According to ωB97M-V//ωB97X-D3(BJ), the gas-phase dissociation Se(tBu)Cl⁻ → SeCl⁻ + tBu (remark: not checked against measurements) has an E_diss at 0 K of 1.56 eV.